formula & space group & system & functional & magnetization integrated within the sphere around each topmost Ni atom [μB] \\
\hline
Ba3NiIr2O9 & P63/mmc & (10-10) surface, ending in half a plane of Ba2Ni2 over O & r²SCAN & 1.06 \\